Computed values

When the band of the Si-O stretch of OH bonded to Si (mixed with the motion of the slab's own bonds; one mode per cell) at the reacting site after the step O-Hf(OMe)3* + H2S → O-Hf(OMe)2(SH)* + MeOH (earlier: Hf(OMe)4 monomer binds at O-H and loses OMe as MeOH) on α-cristobalite SiO2(101) with 4.9 single silanols per nm² (1.6 nm² cell) is calculated with rev-vdW-DF2 (remark: such values missed their lab check in r2SCAN+rVV10; the product may have lower forms), the band position (harmonic approximation) is 910 cm⁻¹.